Computed values

formula  symmetry  case  theory  volume per atom [Å^3/atom]
V<sub>4</sub>SnO<sub>2</sub>Se  #187  -  PBEsol  13
Rb<sub>2</sub>ZrClI<sub>3</sub>Br<sub>2</sub>  #8  uniaxially strained by +2% along [001]  HSE06  41